Simulation summary

Within DFT (r2SCAN), double perovskite TaLa2NaO6 ([010]–[100] shear strain: +2.25%) (remark: without LO-TO splitting) is found to have a highest Γ-point phonon frequency of 738 cm⁻¹.